Computed values

When CrZn₂MgN₄ (I4̄2m, tetragonal) is calculated with r²SCAN, the E_f is -0.47 eV per atom.
We ran PBE0 on MnLi₃₁O₈SCl₁₅ (P4mm, tetragonal) and found that its E_f is -1.89 eV per atom.
We ran r²SCAN on LiNb6O12 (P1) and found that its E_f is -2.69 eV per atom.
When BaPtAs (P213) is calculated with r²SCAN, the E_f is -1.16 eV per atom.
We ran HSEsol on Zr₁₁Lu₁₂PO₄₁N (Cm, monoclinic) and found that its E_f is -3.52 eV per atom.
We ran r²SCAN on ThB₂C₂ (P4/mbm, tetragonal) and found that its E_f is -0.45 eV per atom.
When Be₄Si₃C₅ (I4̄m2, tetragonal) is calculated with r²SCAN, the E_f is -0.20 eV per atom.
We ran r²SCAN on ScZnKSeS₂ (Cmc2₁, orthorhombic) and found that its E_f is -1.62 eV per atom.
We ran r²SCAN on Fe₁₆Rb₄GeTe₁₉ (C2, monoclinic) and found that its E_f is -0.27 eV per atom.
When ZnCuAgGeS₄ (I4̄, tetragonal) is calculated with HSE, the E_f is -0.54 eV per atom.
We ran GGA-PBEsol on ScGe (P6₃/mmc, hexagonal) and found that its E_f is -0.78 eV per atom.
We ran r²SCAN+U on TaCrO₄ (I4₁md, tetragonal) and found that its E_f is -2.88 eV per atom.